RhI3 adsorbed on Si-terminated MnP-type RhSi(011) (axes b < a < c) | rev-vdW-DF2 | shortest Rh–Si bond length between adsorbate and surface: 2.38 Å | d_min(Rh_ads-Rh_surf): 2.81 Å | shortest I–Rh bond length between adsorbate and surface: 2.79 Å | longest intra-adsorbate Rh-I bond length: 2.74 Å